With HSE06, we obtain for Ga_{Hf} in HZO [P2₁, #4] (an ordered alloy) (remark: this charge state isn't settled) a distance between Ga and its nearest neighbor O in the +1 charge state of 1.86 Å, a displacement of Ga from the lattice site in charge state +1 of 0.39 Å, a distance between Ga and its nearest neighbor O in the -1 charge state of 1.95 Å, a displacement of Ga from the lattice site in charge state -1 of 0.21 Å, a distance between Ga and its nearest neighbor O in the -3 charge state of 2.14 Å and a displacement of Ga from the lattice site in charge state -3 of 0.16 Å.